Simulation summary

[transition-state theory on r2SCAN+rVV10 (no better than guessing on published processes)] clean TiN(100) versus NH2/NH-terminated amorphous Si3N4 (4.3 and 4.3 nm⁻², respectively), initial uptake of bis(cyclopentadienyl)ruthenium after the inhibitor aniline (100 Pa; a full layer wherever it stays), p_precursor = 10 Pa (remark: this method missed its lab check on sticking probabilities; first steps on ideal surfaces, not a film's selectivity; one patch of a glass that a learned potential made; the slab has a lower form; this approach missed its lab check on selectivity; uptake on TiN(100) may be too low): log10 of the uptake rate on TiN(100) over that on Si3N4 at 150 °C = -16.9, log10 of the uptake rate on TiN(100) over that on Si3N4 at 250 °C = -13.5, log10 of the uptake rate on TiN(100) over that on Si3N4 at 350 °C = -11.1